ZrWNb2 (space group Fm-3m)
functional: DFT-HSE06
remark: doubtful: it includes the strain energy of another functional's geometry
ΔHf: 0.12 eV atom⁻¹

Mo3Rh2Pt (space group P4/mmm)
functional: DFT-PBEsol
computed band-gap energy: 0.00 eV

In2Ni4Rh2BC (space group I4/mmm)
functional: SOGGA11
average DOS within approximately ±0.2 eV of the Fermi level: 0.722 states/eV per atom

Pb3S2Se (space group C2/c)
functional: DFT-PBEsol
remark: without LO-TO splitting
highest Γ-point phonon frequency: 209 cm^-1

PdTa (space group P4/mmm)
functional: DFT-r2SCAN
average DOS within approximately ±0.2 eV of the Fermi level: 0.733 states/eV per atom
average vF: 5.512 10⁵ m/s
isotropically averaged Drude plasma energy: 6.596 eV
intraband plasma frequency ωp (E ∥ ab): 6.598 eV
Drude plasma energy ħω_p along the c axis: 6.592 eV
directionally averaged resistivity–mean free path product: 7.275 10⁻¹⁶ Ω m²

AuTiSi2 (space group P4/mmm)
functional: DFT-r2SCAN
density: 8.348 g/cc
mean distance to the closest neighbouring atom: 2.720 Å
unit-cell edge length a: 4.080 Å
c: 3.598 Å
mean distance between the silicon site and the 12 closest atoms: 2.775 Å

Pb3BaTe4 (space group Cmmm)
functional: PET-OMAD-S (machine-learned potential)
mean atomic volume: 35.7 Å^3/atom

Sc3In3Ga2N8 (space group P2/m)
functional: PET-OMat-S+D3(BJ) (machine-learned potential)
mean atomic volume: 11.4 Å^3/atom